Calculated properties

When a 2D slab of silicon monotelluride in No. 36 (layer count 1) is calculated with SCAN+rVV10, the computed band gap is 0.74 eV. Measurements on bulk SiTe (amorphous) find an optical gap of 1.24 eV (mobility edge to mobility edge transition, pump-probe reflectivity).
We ran HSE06 on the (101) surface of L10 VIr in P4/mmm (4.4 Å film) and found that its computed band gap is 0.00 eV.
When the (110) surface of Pd3NiCu2 in P4/mmm (4.1 Å film) is calculated with HISS, the computed band gap is 0.00 eV.
When Al4 Co1 Pt1 Rh1 in No. 12 is calculated with HSE06, the computed band gap is 0.00 eV.
When K2 Pd1 S2 in No. 71 is calculated with HSE06, the computed band gap is 2.25 eV.
We ran r²SCAN+SOC on Nb1 Rh8 in No. 139 and found that its computed band gap is 0.00 eV.
We ran HSE06 on the (001) surface of CsI4 in P21/c (5.1 Å film) and found that its computed band gap is 2.87 eV.
When Mn1 Sn2 Te4 in No. 12 is calculated with r²SCAN, the computed band gap is 0.00 eV.
When Cr1 V5 W4 in No. 123 is calculated with HSE12s, the computed band gap is 0.00 eV.
When Ag2 Pd7(10-10) in No. 162 (8.3 Å thick film) is calculated with PBEsol, the computed band gap is 0.00 eV.
We ran HSE06 on Al1 C2 Mn4 Sn1(11-20) in No. 187 (4.4 Å thick film) (remark: not the ground state) and found that its computed band gap is 0.00 eV.
When ordered Mg0.8Zn0.2Y(110) in No. 123 (10.3 Å thick film) is calculated with HSE06, the computed band gap is 0.00 eV.
We ran N12-SX on Al3 Ga2 In1 P6(100) in No. 5 (17.6 Å thick film) and found that its computed band gap is 1.92 eV.
When C4 Hf1 W3(010) in No. 12 (6.2 Å thick film) is calculated with HSEsol+SOC, the computed band gap is 0.00 eV.
We ran optB86b-vdW on Hf2In5 in P4/mbm and found that its computed band gap is 0.00 eV.
When Au5 Sn4 in No. 87 is calculated with OFR2, the computed band gap is 0.00 eV.